Calculated properties

the elementary step H2O2* → OOH* + H* on CO-covered Mo(110) with 12.5 preadsorbed CO per nm² (surface cell area 1.12 nm²) was studied in rev-vdW-DF2 (remark: this method missed its lab check on clean surfaces' barriers; the barrier may be far too high, as the path may not begin at the reactant's lowest pose; any barrier to entering the layer is left out; only an estimate, as no saddle converged; a reactant or product has no intact minimum), where its transition-state energy referenced to the vapour-phase reactant equals 0.04 eV.
the reaction SiH2I2* → SiHI2* + H* on Si-terminated C54-TiSi2(111) precovered with 8.8 Br per nm² (1.36 nm² cell) was studied in optB88-vdW//rev-vdW-DF2 (remark: the same calculation in rev-vdW-DF2 missed its lab check on clean surfaces' barriers; the layer has a lower arrangement that the search missed; the barrier may be too high, as the path starts above the reactants' lowest state; the surface itself rearranges; counts from the reactant's rearranged layer; the top may be too high, as its layer is in a higher form than the reactant's; the search may have missed a lower arrangement of the layer; may include a further rebuilding of the surface; the layer is metastable), where its transition-state energy referenced to the vapour-phase reactant equals 1.57 eV.
Within optB88-vdW//rev-vdW-DF2, H elimination from adsorbed SiH3Cl to adsorbed SiH2Cl on Si-terminated IrSi(011) (lattice axes b < a < c) carrying 10.2 F/nm² (surface cell area 1.57 nm²) (remark: the same calculation in rev-vdW-DF2 missed its lab check on clean surfaces' barriers; the layer has a lower arrangement that the search missed; the saddle has no imaginary mode on a rigid slab; the surface itself rearranges; counts from the reactant's rearranged layer; the top may be too high, as its layer is in a higher form than the reactant's; the search may have missed a lower arrangement of the layer; may include a further rebuilding of the surface; any barrier to entering the layer is left out; DFT didn't follow the whole path) is found to have a transition-state energy referenced to the vapour-phase reactant of -0.16 eV.
(CH3)2NNH2* → CH3N(CH2)NH2* + H* on Ir(111) precovered with 1.9 hfac nm⁻² (1.61 nm² cell, hfac: hexafluoroacetylacetonate) was studied in rev-vdW-DF2 (remark: this method missed its lab check on clean surfaces' barriers; any barrier to entering the layer is left out), where its transition-state energy referenced to the vapour-phase reactant equals -1.38 eV.